DFT results

Compound	Symmetry	System	Method	Result
N4 Nb1 Ti2 Zr1	P4mm	-	hybrid DFT (HSE06)	density of states within about 0.4 eV of the Fermi energy 0.334 states/eV per atom
ordered TiSbTe₀.₂₅Se₀.₇₅	C2	-	SCAN+rVV10	density of states within about 0.4 eV of the Fermi energy 0.302 states/eV per atom
Sc2TiPt9	P4/mmm	-	BEEF-vdW	density of states within about 0.4 eV of the Fermi energy 0.525 states/eV per atom
TaW2MoAs6	Cm	neutral Ta-on-W antisite (6-fold site), 30-atom cell	rev-vdW-DF2	density of states within about 0.4 eV of the Fermi energy 0.427 states/eV per atom
Al5 Ru1	I4/mcm	point defect Si(Al) (2-fold site), 2.5% Si substitution	TM	density of states within about 0.4 eV of the Fermi energy 0.437 states/eV per atom
quadruple perovskite CaCu₃Mn₄O₁₂	Im3̄	-	DFT (PBEsol)	density of states within about 0.4 eV of the Fermi energy 0.190 states/eV per atom; spin polarization P close to the Fermi level -3.15 %; largest on-site spin moment 2.279 μ_B
Al1 Pt3	Pm3̄m	point defect Ge(Pt), 1 out of 24	hybrid DFT (HSE06)	density of states within about 0.4 eV of the Fermi energy 0.328 states/eV per atom
D03 Fe3Ga	Fm-3m	Ge substituting for Fe (next to 8 Fe), 8.33% Ge	DFT (r2SCAN)	density of states within about 0.4 eV of the Fermi energy 0.790 states/eV per atom; spin polarization P close to the Fermi level -55.87 %; total magnetization of the cell 27.17 μ_B; largest on-site spin moment 2.716 μ_B